crystal; case; method; remark; share of the named motion in the band [%]
amorphous SiO2 with 4.1 OH/nm²; "band of the bend of OH bonded to Si (mixed with the Si-O stretch of OH bonded to Si; the higher in wavenumber of 2 such; one mode per cell) at the reacting site before the step O-H* + O-HfCl3* → (O)2HfCl2* + HCl (earlier: HfCl4 binds at O-H and loses Cl as HCl), 1.5 nm² cell"; r²SCAN+rVV10; one small patch, and a learned potential made the glass; 63